DFT results

Task: estimate the r2SCAN meta-GGA result for C on Ga's site with added H near the interface of Al2O3 on cation-terminated In0.5Ga0.5As(001) (2.9 Å into the In0.5Ga0.5As from interface 1, the upper cation-terminated (001) face of In0.5Ga0.5As against Al2O3) (remark: one site in one model; one charge is only metastable; includes a wider rearrangement of the stack; the same calculation in HSE06 missed its lab check).
Answer: E(-1/-2) − E_V, with E_V of In₀.₅Ga₀.₅As 0.50 eV